r2SCAN+rVV10 gives one Sc atom on free-standing monolayer 1T-ZrS2 with two S vacancies, one in each face and as close as they can be (at the transition state for passing through) (remark: the spin state depends on the k-mesh; the highest hop lies on one face, not in the crossing) a Hirshfeld magnetic moment of Sc of 0.17 Bohr magnetons and a net magnetic moment (spin) of 1 Bohr magnetons.